Computed values

Compound  Symmetry  Case  Method  Remark  Result
Sc₃Zr₂N₅  Immm  spin-orbit: if heavy  phonons alone in r2SCAN, at 300 K  -  phonon-limited resistivity at 300 K in r2SCAN, with any correction for spin-orbit coupling 13.06 μΩ cm; mean free path of electrons at 300 K in r2SCAN, with any correction for spin-orbit coupling 12.0 nm
Y₄Sb₃Te₅  P4̄m2  spin-orbit: if heavy  the Boltzmann equation for a metal (on r2SCAN's electron-phonon coupling, with PBEsol's spin-orbit correction)  -  phonon-limited resistivity at 300 K in r2SCAN, with any correction for spin-orbit coupling 24.98 μΩ cm; phonon-limited resistivity at 300 K along the best direction 16.68 μΩ cm; ratio of the highest to the lowest resistivity by direction 390.51; mean free path of electrons at 300 K in r2SCAN, with any correction for spin-orbit coupling 11.5 nm; Drude lifetime of the electrons at 300 K in r2SCAN, with any correction for spin-orbit coupling 9.0 fs; resistivity at 300 K of a square wire 8 nm wide in r2SCAN, with any correction for spin-orbit coupling 45.1 μΩ cm
Mg₂RhPdIn₂  P4̄m2  spin-orbit: if heavy  phonons alone in r2SCAN, at 300 K  -  phonon-limited resistivity at 300 K in r2SCAN, with any correction for spin-orbit coupling 8.49 μΩ cm; mean free path of electrons at 300 K in r2SCAN, with any correction for spin-orbit coupling 16.4 nm
ScZrN₂  P4/nmm  spin-orbit: if heavy  phonons alone in r2SCAN, at 300 K  -  phonon-limited resistivity at 300 K in r2SCAN, with any correction for spin-orbit coupling 16.97 μΩ cm; mean free path of electrons at 300 K in r2SCAN, with any correction for spin-orbit coupling 8.0 nm
TiNbMo2N2  P4mm  spin-orbit: if heavy  phonons alone in r2SCAN, at 300 K  -  phonon-limited resistivity at 300 K in r2SCAN, with any correction for spin-orbit coupling 19.14 μΩ cm; mean free path of electrons at 300 K in r2SCAN, with any correction for spin-orbit coupling 8.0 nm
Pd₂AgZn  I4/mmm  spin-orbit: if heavy  phonons alone in r2SCAN, at 300 K  relaxed again into space group Fm-3m  phonon-limited resistivity at 300 K in r2SCAN, with any correction for spin-orbit coupling 3.24 μΩ cm; mean free path of electrons at 300 K in r2SCAN, with any correction for spin-orbit coupling 54.7 nm
NaSr₂Ge₂  P4/mbm  spin-orbit: if heavy  phonons alone in r2SCAN, at 300 K  -  phonon-limited resistivity at 300 K in r2SCAN, with any correction for spin-orbit coupling 36.39 μΩ cm; mean free path of electrons at 300 K in r2SCAN, with any correction for spin-orbit coupling 9.5 nm
In₃Se₄  R3̄m  spin-orbit: if heavy  phonons alone in r2SCAN, at 300 K  -  phonon-limited resistivity at 300 K in r2SCAN, with any correction for spin-orbit coupling 98.56 μΩ cm; mean free path of electrons at 300 K in r2SCAN, with any correction for spin-orbit coupling 5.1 nm
Mg₂N  R3̄m  spin-orbit: if heavy  phonons alone in r2SCAN, at 300 K  -  phonon-limited resistivity at 300 K in r2SCAN, with any correction for spin-orbit coupling 24.07 μΩ cm; mean free path of electrons at 300 K in r2SCAN, with any correction for spin-orbit coupling 8.9 nm
Ca4Pd3Ag  Im-3m  spin-orbit: if heavy  phonons alone in r2SCAN, at 300 K  -  phonon-limited resistivity at 300 K in r2SCAN, with any correction for spin-orbit coupling 8.51 μΩ cm; mean free path of electrons at 300 K in r2SCAN, with any correction for spin-orbit coupling 23.0 nm
Mg2InH  P4/nmm  spin-orbit: if heavy  phonons alone in r2SCAN, at 300 K  -  phonon-limited resistivity at 300 K in r2SCAN, with any correction for spin-orbit coupling 10.77 μΩ cm; mean free path of electrons at 300 K in r2SCAN, with any correction for spin-orbit coupling 12.2 nm
Sc₂HfB₄N  R3̄m  spin-orbit: if heavy  the Boltzmann equation for a metal (on r2SCAN's electron-phonon coupling, with PBEsol's spin-orbit correction)  -  phonon-limited resistivity at 300 K in r2SCAN, with any correction for spin-orbit coupling 14.94 μΩ cm; phonon-limited resistivity at 300 K along the best direction 13.23 μΩ cm; ratio of the highest to the lowest resistivity by direction 1.52; mean free path of electrons at 300 K in r2SCAN, with any correction for spin-orbit coupling 13.2 nm; Drude lifetime of the electrons at 300 K in r2SCAN, with any correction for spin-orbit coupling 20.8 fs; resistivity at 300 K of a square wire 8 nm wide in r2SCAN, with any correction for spin-orbit coupling 31.3 μΩ cm
TiZn₂Al  P4/mmm  spin-orbit: if heavy  phonons alone in r2SCAN, at 300 K  -  phonon-limited resistivity at 300 K in r2SCAN, with any correction for spin-orbit coupling 9.81 μΩ cm; mean free path of electrons at 300 K in r2SCAN, with any correction for spin-orbit coupling 15.9 nm
Li5Pd4Pt  P-6m2  spin-orbit: if heavy  the Boltzmann equation for a metal (on r2SCAN's electron-phonon coupling, with PBEsol's spin-orbit correction)  -  phonon-limited resistivity at 300 K in r2SCAN, with any correction for spin-orbit coupling 3.66 μΩ cm; phonon-limited resistivity at 300 K along the best direction in r2SCAN, with any correction for spin-orbit coupling 2.71 μΩ cm; ratio of the highest to the lowest resistivity by direction in r2SCAN, with any correction for spin-orbit coupling 4.51; mean free path of electrons at 300 K in r2SCAN, with any correction for spin-orbit coupling 33.9 nm; Drude lifetime of the electrons at 300 K in r2SCAN, with any correction for spin-orbit coupling 34.8 fs; resistivity at 300 K of a square wire 8 nm wide in r2SCAN, with any correction for spin-orbit coupling 7.2 μΩ cm
YBiTe  P4/nmm  spin-orbit: if heavy  the Boltzmann equation for a metal (on r2SCAN's electron-phonon coupling, with PBEsol's spin-orbit correction)  -  phonon-limited resistivity at 300 K in r2SCAN, with any correction for spin-orbit coupling 42.76 μΩ cm; phonon-limited resistivity at 300 K along the best direction 29.16 μΩ cm; ratio of the highest to the lowest resistivity by direction 21.76; mean free path of electrons at 300 K in r2SCAN, with any correction for spin-orbit coupling 15.3 nm; Drude lifetime of the electrons at 300 K in r2SCAN, with any correction for spin-orbit coupling 17.0 fs; resistivity at 300 K of a square wire 8 nm wide in r2SCAN, with any correction for spin-orbit coupling 95.8 μΩ cm
Pt₅AlTe₂  I4/mmm  spin-orbit: if heavy  the Boltzmann equation for a metal (on r2SCAN's electron-phonon coupling, with PBEsol's spin-orbit correction)  -  phonon-limited resistivity at 300 K in r2SCAN, with any correction for spin-orbit coupling 78.52 μΩ cm; phonon-limited resistivity at 300 K along the best direction 59.92 μΩ cm; ratio of the highest to the lowest resistivity by direction 3.45; mean free path of electrons at 300 K in r2SCAN, with any correction for spin-orbit coupling 4.1 nm; Drude lifetime of the electrons at 300 K in r2SCAN, with any correction for spin-orbit coupling 10.3 fs; resistivity at 300 K of a square wire 8 nm wide in r2SCAN, with any correction for spin-orbit coupling 73.2 μΩ cm
Sc₄N₃  C2/m  spin-orbit: if heavy  phonons alone in r2SCAN, at 300 K  -  phonon-limited resistivity at 300 K in r2SCAN, with any correction for spin-orbit coupling 26.76 μΩ cm; mean free path of electrons at 300 K in r2SCAN, with any correction for spin-orbit coupling 10.5 nm
HfZnAl₂  P4/mmm  spin-orbit: if heavy  the Boltzmann equation for a metal (on r2SCAN's electron-phonon coupling, with PBEsol's spin-orbit correction)  -  phonon-limited resistivity at 300 K in r2SCAN, with any correction for spin-orbit coupling 6.54 μΩ cm; phonon-limited resistivity at 300 K along the best direction in r2SCAN, with any correction for spin-orbit coupling 5.80 μΩ cm; ratio of the highest to the lowest resistivity by direction in r2SCAN, with any correction for spin-orbit coupling 1.21; mean free path of electrons at 300 K in r2SCAN, with any correction for spin-orbit coupling 22.8 nm; Drude lifetime of the electrons at 300 K in r2SCAN, with any correction for spin-orbit coupling 21.9 fs; resistivity at 300 K of a square wire 8 nm wide in r2SCAN, with any correction for spin-orbit coupling 24.0 μΩ cm
ZrCuSiAs  P4/nmm  spin-orbit: if heavy  phonons alone in r2SCAN, at 300 K  -  phonon-limited resistivity at 300 K in r2SCAN, with any correction for spin-orbit coupling 17.77 μΩ cm; mean free path of electrons at 300 K in r2SCAN, with any correction for spin-orbit coupling 18.5 nm
Mg₄Ta₃Au₅  P4/mmm  spin-orbit: if heavy  the Boltzmann equation for a metal (on r2SCAN's electron-phonon coupling, with PBEsol's spin-orbit correction)  -  phonon-limited resistivity at 300 K in r2SCAN, with any correction for spin-orbit coupling 23.02 μΩ cm; phonon-limited resistivity at 300 K along the best direction 16.94 μΩ cm; ratio of the highest to the lowest resistivity by direction 4.82; mean free path of electrons at 300 K in r2SCAN, with any correction for spin-orbit coupling 6.5 nm; Drude lifetime of the electrons at 300 K in r2SCAN, with any correction for spin-orbit coupling 8.1 fs; resistivity at 300 K of a square wire 8 nm wide in r2SCAN, with any correction for spin-orbit coupling 25.3 μΩ cm
Hf2InC MAX phase  P63/mmc  spin-orbit: if heavy  the Boltzmann equation for a metal (on r2SCAN's electron-phonon coupling, with PBEsol's spin-orbit correction)  -  phonon-limited resistivity at 300 K in r2SCAN, with any correction for spin-orbit coupling 13.03 μΩ cm; phonon-limited resistivity at 300 K along the best direction in r2SCAN, with any correction for spin-orbit coupling 9.42 μΩ cm; ratio of the highest to the lowest resistivity by direction in r2SCAN, with any correction for spin-orbit coupling 5.90; mean free path of electrons at 300 K in r2SCAN, with any correction for spin-orbit coupling 16.1 nm; Drude lifetime of the electrons at 300 K 22.2 fs; resistivity at 300 K of a square wire 8 nm wide in r2SCAN, with any correction for spin-orbit coupling 18.6 μΩ cm
OsB  P-6m2  spin-orbit: if heavy  the Boltzmann equation for a metal (on r2SCAN's electron-phonon coupling, with PBEsol's spin-orbit correction)  -  phonon-limited resistivity at 300 K in r2SCAN, with any correction for spin-orbit coupling 7.98 μΩ cm; phonon-limited resistivity at 300 K along the best direction in r2SCAN, with any correction for spin-orbit coupling 6.68 μΩ cm; ratio of the highest to the lowest resistivity by direction in r2SCAN, with any correction for spin-orbit coupling 1.95; mean free path of electrons at 300 K in r2SCAN, with any correction for spin-orbit coupling 13.4 nm; Drude lifetime of the electrons at 300 K in r2SCAN, with any correction for spin-orbit coupling 14.5 fs; resistivity at 300 K of a square wire 8 nm wide 13.9 μΩ cm
ScZrPd6  P4/mmm  spin-orbit: if heavy  phonons alone in r2SCAN, at 300 K  -  phonon-limited resistivity at 300 K in r2SCAN, with any correction for spin-orbit coupling 6.74 μΩ cm; mean free path of electrons at 300 K in r2SCAN, with any correction for spin-orbit coupling 37.9 nm
CsHf₃Bi₄Sb  P6/mmm  spin-orbit: if heavy  the Boltzmann equation for a metal (on r2SCAN's electron-phonon coupling, with PBEsol's spin-orbit correction)  -  phonon-limited resistivity at 300 K in r2SCAN, with any correction for spin-orbit coupling 57.42 μΩ cm; phonon-limited resistivity at 300 K along the best direction 38.64 μΩ cm; ratio of the highest to the lowest resistivity by direction 52.87; mean free path of electrons at 300 K in r2SCAN, with any correction for spin-orbit coupling 4.4 nm; Drude lifetime of the electrons at 300 K in r2SCAN, with any correction for spin-orbit coupling 7.6 fs; resistivity at 300 K of a square wire 8 nm wide in r2SCAN, with any correction for spin-orbit coupling 49.2 μΩ cm